{"compound": "Cu3In2GaTe6", "space_group": "Cm", "method": "DFT-LDA", "electronic DOS in a window of about ±0.4 eV centered on the Fermi energy [states/eV per atom]": 0.170}
{"compound": "ordered MgSe0.5Te0.5", "space_group": "#122", "system": "under 1.5 GPa pressure", "method": "revTPSS", "average volume per atom [Å^3/atom]": 29}